Simulation summary

(112̄0) CaTiO₂Te surface (P3m1), 7.3 Å thick layer by r2SCAN meta-GGA -> ionization potential 4.31 eV
(010) ordered Sc₀.₈In₀.₂N surface (Immm), 9.1 Å thick layer by DFT (PBE) -> ionization potential 3.90 eV